Simulation summary

tetragonal SiS2 (I-42d), at 6 GPa by LDA → calculated band-gap energy 2.22 eV
AuAlTe2 (I-42d) by PET-OMat-S (machine-learned potential) → cell volume per atom 30.9 A^3/atom
tetrataenite (FeNi), sheared by +2.25% between the [100] and [001] axes by HSE06 → mean density of states in a window of roughly ±0.2 eV centred on EF 0.370 states/eV per atom, spin polarization ratio near the Fermi energy -48.74 %, largest single-site spin moment (m_max) 3.036 μB; vs experimental value: unstrained Fe0.5Ni0.5 (alloy, Fm-3m): ordered moment = 2.6 μB (for Fe, neutron diffraction and magnetometry)
Al₄In₂N₃Sb₃ (#8), with the lattice vectors of In₂Al₄N₃As₃ by r2SCAN → average nearest-neighbor distance 2.141 Å, mean Sb-site bond distance (CN = 4) 2.669 Å
C₁₀H₁₂O₈ (#2), under 6 GPa pressure by r2SCAN+D3(BJ) → lattice parameter along the a axis 4.565 Å, unit cell dimension b 6.520 Å, cell parameter along the c axis 8.091 Å, mass per unit volume 1.891 g/cm3, average nearest-neighbor distance 1.162 Å, min. C–1NN distance 1.078 Å
C₁₄H₁₄Cl₂N₂O₄Pt (#15), under 4.5 GPa pressure by HSE06+D3 → calculated smallest valence-to-conduction band gap at the same k-point 3.448 eV
Al₅Co₃Mn₃Ge (#35) by MACE-MPA-0 (machine-learned potential) → formation energy -0.41 eV atom⁻¹
InPbCsBr₅Cl (#1), under 3 GPa pressure by PBEsol (remark: doubtful) → cell volume per atom 28.7 A^3/atom
SiO₂ (#19) by PBEsol → harmonic mean of the directional hole effective masses 1.789 m0
Cu₄SrGe₃ (#123) by HSE06 (remark: without LO-TO splitting) → top zone-centre optical mode 216 cm^-1
Al₃As₂Se (#164) by MS-B86bl → mean density of states in a window of roughly ±0.2 eV centred on EF 0.163 states/eV per atom
LiScTiCoCu2Al3 (Pm) by PBEsol (remark: without LO-TO splitting) → top zone-centre optical mode 409 cm^-1